## ZnGa2SeS3 (space group P1), electrons
HSE06 with spin–orbit coupling results
Seebeck coefficient S at T = 300 K and doping concentration 1e+18 cm⁻³: -304 uV/K
Seebeck coefficient S at T = 300 K and doping concentration 1e+19 cm⁻³: -129 uV/K
Seebeck coefficient S at T = 300 K and doping concentration 1e+20 cm⁻³: -35 uV/K

## Nb₂CuSrO₆F (space group I4̄m2)
r2SCAN with spin–orbit coupling results
remark: The undoped crystal's own electrons and holes change the coefficient by 10 μV/K or more up to 10²⁰ per cm³ at 300 K, up to 10²¹ at 600 K and up to 10²¹ at 900 K, and the second set's often at heavier doping and lower temperature too. Those values, of which some even have their sign reversed, hang on the gap, and on giving electrons and holes the same relaxation time. r2SCAN usually makes a gap too narrow. HSE06 gives these bands a gap of 1.28 eV; The holes are so heavy that they may hop rather than move in bands, which the calculation assumes
thermopower S (undoped, a direction, 300 K): -307 uV/K
thermopower S (undoped, a direction, 600 K): -201 uV/K
thermopower S (undoped, a direction, 900 K): -166 uV/K
Seebeck coefficient Sc of the undoped material at 300 K: 194 uV/K
Seebeck coefficient Sc of the undoped material at 600 K: 165 uV/K
Seebeck coefficient Sc of the undoped material at 900 K: 163 uV/K